crystal; space group; functional; result
Ti₅NbC₆; C2/m, No. 12; r2SCAN; "C44 207 GPa; C55 206 GPa; C66 203 GPa; C15 -4.2 GPa; C25 4.9 GPa; C35 -0.3 GPa"
LiMnSb; P4/nmm, No. 129; r2SCAN; "C11 78.6 GPa; C12 12.7 GPa; C13 23.6 GPa; C33 63.5 GPa; C44 27.8 GPa; C66 19.2 GPa"
Sc₂InN; R3̄m, No. 166; r2SCAN; "C11 220 GPa; C12 61.1 GPa; C13 48.7 GPa; C33 216 GPa; C44 65.2 GPa; C14 17.8 GPa"
Au₂Al₂Se₃S; C2, No. 5; r2SCAN; "C11 48.2 GPa; C12 31.4 GPa; C13 13.7 GPa; C22 62.7 GPa; C23 20.5 GPa; C33 59.6 GPa"
NdCuS2; P21/c; r2SCAN; "C44 46.1 GPa; C55 37.9 GPa; C66 53.7 GPa; C15 4.0 GPa; C25 -1.9 GPa; C35 -5.3 GPa"
Sr2TeS; R-3m; r2SCAN+rVV10; "C11 78.9 GPa; C12 23.0 GPa; C13 30.1 GPa; C33 72.1 GPa; C44 37.3 GPa; C14 10.2 GPa"
SrMgCuGa2; Imm2; r2SCAN; "C11 99.1 GPa; C12 24.0 GPa; C13 40.0 GPa; C22 104 GPa; C23 44.7 GPa; C33 86.8 GPa"
SrCa3Mn4O12; Pm; r2SCAN+U; "C44 123 GPa; C55 106 GPa; C66 118 GPa; C15 1.7 GPa; C25 3.9 GPa; C35 2.5 GPa"
Nd₃OsO₇; Cmcm, No. 63; r2SCAN; "C44 60.6 GPa; C55 90.8 GPa; C66 79.1 GPa"
C11H10ClNO2S; P-1; r2SCAN+rVV10; "C44 5.2 GPa; C55 7.4 GPa; C66 4.2 GPa; C14 -1.2 GPa; C15 4.2 GPa; C16 -1.7 GPa"
Mn₆O₅F₇; P1, No. 1; r2SCAN+U; "C11 107 GPa; C12 84.6 GPa; C13 82.4 GPa; C22 181 GPa; C23 95.6 GPa; C33 230 GPa"
LaHf₂F₁₁; Ibam, No. 72; r2SCAN; "C11 192 GPa; C12 68.1 GPa; C13 51.1 GPa; C22 159 GPa; C23 68.1 GPa; C33 96.7 GPa"